compound; symmetry; method; E_form [eV atom⁻¹]
C10H12ClNO2; P-1, #2; r2SCAN+rVV10; -0.2
Sc5Ni2Sn; I4/mcm, #140; r²SCAN; -0.5
Y2Ni3RhGa4; P-4m2, #115; r²SCAN; -0.7
C10H13ClN2O4; P2_1, #4; r2SCAN+rVV10; -0.3
Nb6MoMn; I4/mmm, #139; r²SCAN; 0.0
C18H10CrO5; P-1, #2; r2SCAN+rVV10; -0.2
LiSrIn; Imma; r²SCAN; -0.4
TaReSi; Ima2, #46; r²SCAN; -0.5
BaScBi3; Pbcm, #57; r2SCAN+rVV10; -0.7
Sc6BiAs2Te3; C2/m, #12; r²SCAN; -1.4
AcCuSbH; P3m1; r²SCAN; -0.9
Zn2CrSbO6; P2_1/m, #11; r2SCAN+U; -1.8
C15H14O5; P-1; r2SCAN+rVV10; -0.3
Ti6Ga2C; P4/mmm, #123; r²SCAN; -0.5
TiPtCu; Cmcm, #63; r²SCAN; -0.6
Ca3Fe2Ge7; Cmmm; r²SCAN; -0.3
K4YNp3O12; C2/m, #12; r2SCAN+U; -3.0
C9H5F3Hg; P2_12_12_1, #19; r2SCAN+rVV10; -0.2
Rb3Ba2RuO6; C2/m, #12; r²SCAN; -1.9
ordered Cs1.5Na0.5TcO4; C2/m, #12; r²SCAN; -1.8
Th2PI2; P-3m1, #164; r2SCAN+rVV10; -1.5
Fe2UI8; C2/m, #12; r2SCAN+U+rVV10; -0.7
Fr2SnPoS2; C2/m, #12; r2SCAN+rVV10; -1.0
Rb2CaBrCl3; Immm, #71; r2SCAN+rVV10; -2.4
LiAc6Si2S14; P3; r2SCAN+rVV10; -2.0
La6IrGe2; P-62m, #189; r²SCAN; -0.7
CsLiPuTe3; Cmcm, #63; r2SCAN+rVV10; -1.2
MnNiPdAl; F-43m; r²SCAN; -0.6
RbCuHgF6; Imma, #74; r²SCAN; -2.0
Ba5SnBi2; Pnma; r2SCAN+rVV10; -1.0
Pd2AuBi2; C2/m, #12; r²SCAN; -0.1
PaU2S6; Immm, #71; r²SCAN; -1.9